Ir incorporated on the Si sublattice in β-cristobalite silicon(IV) oxide in I-42d (25% Ir-doped) was studied in DFT-r2SCAN, where its total magnetic moment per cell equals 1 μ_B and its largest on-site spin moment equals 0.499 μ_B.
Zn incorporated on the Li sublattice (site 2 of 2) in Li2CaHfF8 in I-4 (substitution level 1/4) was studied in DFT (LDA) (remark: doubtful), where its total magnetic moment per cell equals 0.000 μ_B and its largest on-site spin moment equals 0.000 μ_B.
Within vdW-DF-cx, Cl incorporated on the O sublattice (site 3 of 3) in Ba4AgAuO6 in Cmcm (substitution level 1/12) (remark: doubtful) is found to have a total magnetic moment per cell of 0.001 μ_B and a largest on-site spin moment of 0.002 μ_B.
Within DFT (LDA), As incorporated on the Te sublattice in LaYO2Te in I4mm (substitution level 1/5) (remark: doubtful) is found to have a total magnetic moment per cell of 0.264 μ_B.
Within r2SCAN+D3(BJ)-ATM, a neutral Ca vacancy in ordered KCaP0.5As0.5 in P4mm (calculated in a cell of 24 atoms) is found to have a total magnetic moment per cell of 2 μ_B and a largest on-site spin moment of 0.355 μ_B.
A neutral Ga antisite on the As site (site 4 of 4) in GaAl6P3As4 in Imm2 (calculated in a cell of 28 atoms) was studied in MS1 (remark: doubtful: the moment doesn't fit the electron count, so bands are partly filled on this k-mesh), where its total magnetic moment per cell equals 1 μ_B and its largest on-site spin moment equals 0.189 μ_B.
P incorporated on the O sublattice (1-fold site) in zinc selenite in Pnma (8.33% P-doped) was studied in DFT (LDA), where its total magnetic moment per cell equals 1 μ_B and its largest on-site spin moment equals 0.308 μ_B.
Within TASK, a neutral N vacancy in KC2N2I in C2/m (calculated in a cell of 24 atoms) is found to have a total magnetic moment per cell of 1 μ_B and a largest on-site spin moment of 0.524 μ_B.
Ba incorporated on the Y sublattice in yttrium orthoscandate in Imma (25% Ba-doped) was studied in DFT-r2SCAN, where its total magnetic moment per cell equals 1 μ_B and its largest on-site spin moment equals 0.639 μ_B.
Ce incorporated on the Ba sublattice in cubic barium silicide (substitution level 1/8) was studied in DFT-PBEsol (remark: doubtful: the moment doesn't fit the electron count, so bands are partly filled on this k-mesh), where its total magnetic moment per cell equals 0.802 μ_B and its largest on-site spin moment equals 0.872 μ_B.
Cr incorporated on the vanadium sublattice in tetragonal zircon bismuth vanadium tetraoxide (substitution level 1/6) was studied in AM05, where its total magnetic moment per cell equals 1 μ_B and its largest on-site spin moment equals 0.787 μ_B.
Within DFT-HSE06, a neutral W antisite on the Te site (site 1 of 3) in ordered WSe0.5Te1.5 in P-3m1 (calculated in a cell of 48 atoms) (remark: doubtful) is found to have a total magnetic moment per cell of 0.500 μ_B and a largest on-site spin moment of 0.203 μ_B.